With r2SCAN, we obtain for SrZn$_3$Ga (No. 107) (+0.75% isotropic strain within the (110) plane) an out-of-plane strain ε$_⊥$ for the (110) orientation of -0.664 %.
Calculations on V3Cr5 (P4/mmm) (+1% biaxial strain in the (110) plane) with r2SCAN yield an out-of-plane strain ε$_⊥$ for the (110) orientation of -0.969 %.
Calculations on AgPtAu6 (I4/mmm) (+2.25% biaxial strain in the (110) plane) with r2SCAN yield an out-of-plane strain ε$_⊥$ for the (110) orientation of -3.089 %.
Calculations on Nb$_5$Ag$_2$ (No. 139) (+2.4% isotropic strain within the (110) plane) with r2SCAN yield an out-of-plane strain ε$_⊥$ for the (110) orientation of -2.604 %.
Calculations on Cu$_3$SbSe$_4$ (No. 121) (-2.25% isotropic strain within the (110) plane) with r2SCAN yield an out-of-plane strain ε$_⊥$ for the (110) orientation of 2.261 %.
With PBEsol, we obtain for Ti8CoPd3 (P4/mmm) (+2% biaxial strain in the (110) plane) an out-of-plane strain ε$_⊥$ for the (110) orientation of -1.913 %.
With r2SCAN, we obtain for Hf4MoSi3 (I4/mcm) (+1.6% biaxial strain in the (110) plane) an out-of-plane strain ε$_⊥$ for the (110) orientation of -0.802 %.
With r2SCAN, we obtain for Nb$_3$Si$_2$ (No. 127) (-3% isotropic strain within the (110) plane) an out-of-plane strain ε$_⊥$ for the (110) orientation of 2.207 %.
With r2SCAN, we obtain for Sr$_2$Zn$_4$Ga$_3$Sn (No. 115) (+2.4% isotropic strain within the (110) plane) an out-of-plane strain ε$_⊥$ for the (110) orientation of -1.895 %.
Calculations on Mg$_3$La$_4$Ge (No. 123) (+0.5% isotropic strain within the (110) plane) with r2SCAN yield an out-of-plane strain ε$_⊥$ for the (110) orientation of -0.279 %.
With PBEsol, we obtain for MgLa$_3$Ce$_3$Sn (No. 115) (+2% isotropic strain within the (110) plane) an out-of-plane strain ε$_⊥$ for the (110) orientation of -1.061 %.
Calculations on Ti$_4$NiAg (No. 123) (+1% isotropic strain within the (110) plane) with r2SCAN yield an out-of-plane strain ε$_⊥$ for the (110) orientation of -1.178 %.
Calculations on Mg$_3$Y$_4$Ag (No. 123) (-0.5% isotropic strain within the (110) plane) with r2SCAN yield an out-of-plane strain ε$_⊥$ for the (110) orientation of 0.268 %.
With r2SCAN, we obtain for Sc2Pd2Pb (P4/mbm) (-3% biaxial strain in the (110) plane) an out-of-plane strain ε$_⊥$ for the (110) orientation of 3.182 %.
With r2SCAN, we obtain for YFeGa (No. 129) (+2% isotropic strain within the (110) plane) an out-of-plane strain ε$_⊥$ for the (110) orientation of -0.848 %.
Calculations on Mo$_3$GeSi$_5$ (No. 107) (+1% isotropic strain within the (110) plane) with r2SCAN yield an out-of-plane strain ε$_⊥$ for the (110) orientation of -0.331 %.
With r2SCAN, we obtain for Pt$_4$CuZn$_3$ (No. 139) (+1.5% isotropic strain within the (110) plane) an out-of-plane strain ε$_⊥$ for the (110) orientation of -1.231 %.
With r2SCAN, we obtain for WRuCu (No. 107) (+1% isotropic strain within the (110) plane) an out-of-plane strain ε$_⊥$ for the (110) orientation of -0.598 %.